## amorphous InGaZnO4 (cooled at 270 K/ps), In atom (bonded to 5 O at 2.06 to 2.23 Å), defect-free, quenched sample 5
DFT-r2SCAN results
remark: such values missed their lab check, which had only other elements; a learned potential made the glass
¹¹⁵In quadrupolar coupling constant C_Q: 367 MHz
quadrupolar asymmetry: 0.84